Simulation summary

With r²SCAN, we obtain for the polar Pca2₁ phase of HfO2 with 3.12 cat.% Ba and compensating vacancies on 1.56% of O sites ((111)-oriented film at 0% epitaxial strain, biaxial, one Hf31BaO63 special quasirandom structure, uniform switching through the t-phase) (remark: the same calculation in r2SCAN+rVV10 missed its lab check; the tetragonal structure is distorted; real films switch at far lower fields) a forward intrinsic coercive field (maximum-slope estimate from the switching path) of 19.0 MV/cm and an intrinsic coercive field from the maximum slope of the switching path, backward of 7.3 MV/cm.
Calculations on Pca2₁ Hf0.5Zr0.5O2 with 6.25% Si on the cation sites ((001) film, -2% biaxial strain, Hf15Zr15Si2O64 SQS cell, homogeneous polarization switching via Pbcm with O crossing the cation planes) with r²SCAN+rVV10 (remark: this method missed its lab check; real films switch at far lower fields) yield a forward intrinsic coercive field (maximum-slope estimate from the switching path) of 15.8 MV/cm and an intrinsic coercive field from the maximum slope of the switching path, backward of 16.8 MV/cm.
With LDA, we obtain for wurtzite-type Zn0.67Mg0.33O containing Ti at 2.08% of cation sites and charge-balancing cation vacancies at 2.08% of cation sites (zero stress, one Zn30Mg16TiO48 SQS supercell, coherent switching path through the planar layered-hexagonal structure) (remark: the same calculation in r2SCAN+rVV10 missed its lab check; real films switch at far lower fields) a forward intrinsic coercive field (maximum-slope estimate from the switching path) of 9.5 MV/cm and an intrinsic coercive field from the maximum slope of the switching path, backward of 4.9 MV/cm.
Calculations on Al:HfO2 (polar Pca2_1, 12.5% cation substitution, adjacent cation planes ⊥ a filled in sequence, compensating vacancies on 3.12% of O sites) (unclamped Hf28Al4O62 supercell, homogeneous polarization inversion via centrosymmetric Pbcm, O shifting across the cation planes) with r²SCAN+rVV10 (remark: this method missed its lab check; real films switch at far lower fields) yield a forward intrinsic coercive field (maximum-slope estimate from the switching path) of 17.5 MV/cm and an intrinsic coercive field from the maximum slope of the switching path, backward of 12.6 MV/cm.
Calculations on polar orthorhombic (Pca21) HfO2 ((111) film at -1% biaxial strain, uniform polarization reversal with the polar and spacer layers swapping roles) with r²SCAN (remark: the same calculation in r2SCAN+rVV10 missed its lab check; another path to the same state is lower; real films switch at far lower fields) yield a forward intrinsic coercive field (maximum-slope estimate from the switching path) of 14.3 MV/cm and an intrinsic coercive field from the maximum slope of the switching path, backward of 14.3 MV/cm.
Calculations on wurtzite ZnO doped with 33.3% Mg on the cation sites (ε = -1% (biaxial), (0001) film, Zn32Mg16O48 SQS supercell, collective wurtzite-to-wurtzite inversion via the layered-hexagonal geometry) with r²SCAN (remark: the same calculation in r2SCAN+rVV10 missed its lab check; real films switch at far lower fields) yield a forward intrinsic coercive field (maximum-slope estimate from the switching path) of 29.2 MV/cm and an intrinsic coercive field from the maximum slope of the switching path, backward of 29.1 MV/cm.
With r²SCAN+rVV10, we obtain for polar orthorhombic (Pca21) Hf0.75Zr0.25O2 (stress-free, one quasi-random Hf24Zr8O64 cell, uniform polarization reversal through the tetragonal structure) (remark: this method missed its lab check; real films switch at far lower fields) a forward intrinsic coercive field (maximum-slope estimate from the switching path) of 17.3 MV/cm and an intrinsic coercive field from the maximum slope of the switching path, backward of 17.1 MV/cm.
Calculations on Pca2₁ ZrO2 with 6.25% Te on the cation sites (σ = 0, Zr30Te2O64 SQS (one configuration), homogeneous P reversal through Pbcm, O anions traversing the metal planes) with GGA-PBEsol (remark: the same calculation in r2SCAN+rVV10 missed its lab check; real films switch at far lower fields) yield a forward intrinsic coercive field (maximum-slope estimate from the switching path) of 15.7 MV/cm and an intrinsic coercive field from the maximum slope of the switching path, backward of 15.6 MV/cm.
With GGA-PBEsol, we obtain for wurtzite AlN with Sr on 4.17% of the cation sites and Sn on 4.17% of the cation sites (stress-free, one quasi-random Al44Sr2Sn2N48 cell, uniform polarization reversal through the layered hexagonal structure) (remark: the same calculation in r2SCAN+rVV10 missed its lab check; real films switch at far lower fields) a forward intrinsic coercive field (maximum-slope estimate from the switching path) of 28.1 MV/cm and an intrinsic coercive field from the maximum slope of the switching path, backward of 28.5 MV/cm.
Calculations on Nb,N-codoped polar orthorhombic Hf0.5Zr0.5O2 (Pca2₁) with Nb on 12.5% of cation sites and N on 6.25% of anion sites (σ = 0, Hf14Zr14Nb4O60N4 SQS (one configuration), homogeneous P reversal through Pbcm, O anions traversing the metal planes) with r²SCAN+rVV10 (remark: this method missed its lab check; real films switch at far lower fields) yield a forward intrinsic coercive field (maximum-slope estimate from the switching path) of 14.6 MV/cm and an intrinsic coercive field from the maximum slope of the switching path, backward of 14.5 MV/cm.
Calculations on polar orthorhombic ZrO2 (space group Pca2_1) with 12.5% of the cations replaced by In and 12.5% by Nb (σ = 0, Zr24In4Nb4O64 SQS (one configuration), homogeneous P reversal through Pbcm, O anions traversing the metal planes) with r²SCAN (remark: the same calculation in r2SCAN+rVV10 missed its lab check; real films switch at far lower fields) yield a forward intrinsic coercive field (maximum-slope estimate from the switching path) of 15.0 MV/cm and an intrinsic coercive field from the maximum slope of the switching path, backward of 13.6 MV/cm.
Calculations on wurtzite GaN with Mg on 12.5% of the cation sites and Hf on 12.5% of the cation sites (stress-free, one quasi-random Ga36Mg6Hf6N48 cell, uniform polarization reversal through the layered hexagonal structure) with r²SCAN+rVV10 (remark: this method missed its lab check; real films switch at far lower fields) yield a forward intrinsic coercive field (maximum-slope estimate from the switching path) of 24.6 MV/cm and an intrinsic coercive field from the maximum slope of the switching path, backward of 25.8 MV/cm.
Calculations on polar orthorhombic ZrO2 (space group Pca2_1) with 12.5% of the cations replaced by Sc and 12.5% by Nb (σ = 0, Zr24Sc4Nb4O64 SQS (one configuration), homogeneous P reversal through Pbcm, O anions traversing the metal planes) with GGA-PBEsol (remark: the same calculation in r2SCAN+rVV10 missed its lab check; real films switch at far lower fields) yield a forward intrinsic coercive field (maximum-slope estimate from the switching path) of 15.0 MV/cm and an intrinsic coercive field from the maximum slope of the switching path, backward of 14.3 MV/cm.
Calculations on wurtzite AlN with B on 8.33% of the cation sites ((0001) film at 0% biaxial strain, one quasi-random Al44B4N48 cell, uniform polarization reversal through the layered hexagonal structure) with LDA (remark: the same calculation in r2SCAN+rVV10 missed its lab check; real films switch at far lower fields) yield a forward intrinsic coercive field (maximum-slope estimate from the switching path) of 35.3 MV/cm and an intrinsic coercive field from the maximum slope of the switching path, backward of 35.6 MV/cm.
With r²SCAN, we obtain for the polar Pca2₁ phase of Hf0.5Zr0.5O2 with 6.25 cat.% Y and compensating vacancies on 1.56% of O sites ((111) film, +2% biaxial strain, Hf15Zr15Y2O63 SQS cell, homogeneous polarization switching via Pbcm with O crossing the cation planes) (remark: the same calculation in r2SCAN+rVV10 missed its lab check; real films switch at far lower fields) a forward intrinsic coercive field (maximum-slope estimate from the switching path) of 19.0 MV/cm and an intrinsic coercive field from the maximum slope of the switching path, backward of 17.6 MV/cm.
Calculations on the polar Pca2₁ phase of ZrO2 with 6.25 cat.% Al and compensating vacancies on 1.56% of O sites ((111) film, +1% biaxial strain, Zr30Al2O63 SQS cell, homogeneous polarization switching via Pbcm with O crossing the cation planes) with GGA-PBEsol (remark: the same calculation in r2SCAN+rVV10 missed its lab check; real films switch at far lower fields) yield a forward intrinsic coercive field (maximum-slope estimate from the switching path) of 15.6 MV/cm and an intrinsic coercive field from the maximum slope of the switching path, backward of 14.0 MV/cm.